Ti2Se3 (R-3) by HSE06 hybrid DFT → density of states within about 0.4 eV of the Fermi level 0.416 states/eV per atom